First-principles data

rhombohedral ZnSiCS [R3m], substitutional P on the C site, 1 in 7 | PET-OMAD-S (machine-learned potential) | substitution energy -1.70 eV
AuSb2 [Pa-3], (001) surface, 10.0 Å film | PBE (remark: doubtful: it includes the strain energy of another functional's geometry) | surface energy 0.45 J/m²
rhombohedral ZnGeN2 (11-20) [R3m], 9.6 Å film | PBEsol | ionization potential 5.36 eV
rhombohedral Sc3PO7 [R3m], substitutional F on the O site (4-fold site), 7.14% F | PBE | net spin moment of the cell 0.999 μB | largest spin moment on one atom 0.277 μB
tetragonal Co2Pd (110) [I4/mmm], 9.2 Å film | PET-OMat-S (machine-learned potential) | surface energy 1.94 J/m²
C15 NbCr2, substitutional Mo on the Cr site, 1 in 16 | PBE (remark: doubtful) | density of states within about 0.4 eV of the Fermi level 1.043 states/eV per atom
cubic Ge3N4 [I-43d], substitutional O on the N site, 1 in 16 | PBE+D3 (remark: doubtful: it includes the strain energy of another functional's geometry) | substitution energy -0.61 eV
Cu (110), 7.6 Å film | PBEsol+D3(BJ) | density of states within about 0.2 eV of the Fermi level 0.331 states/eV per atom
δ-AuSn (11-20) [P63/mmc], 8.6 Å film | rev-vdW-DF2 | density of states within about 0.4 eV of the Fermi level 0.450 states/eV per atom
BPC2, (110)-oriented film, about 11 Å thick ({112} on the underlying tetragonal axes) | HSE06@PBE | theoretical band gap 0.81 eV
BeZn2S2Se [P3m1], (11-20) surface, 5.6 Å film | PET-OMat-S (machine-learned potential) | surface energy 0.33 J/m²
MnNiAl2 [P4/mmm], (110) surface, 9.9 Å film | PBEsol | net moment 0.64 μB per atom
CoPd [R-3m], (11-20) surface, 6.7 Å film | PET-OMat-S (machine-learned potential) | surface energy 1.69 J/m²
hexagonal TaVN2 (11-20) [P-6m2], 8.6 Å film | PBE | work function 4.25 eV
theta-Al2O3 (100), 11.6 Å film | PW91 | surface energy 0.85 J/m² [lab value: Al2O3 (phase not stated): mean surface energy = 0.905 J/m² (face)]
trigonal SnGe13Si2 [P3m1] | LDA | theoretical gap between filled and empty levels 0.043 eV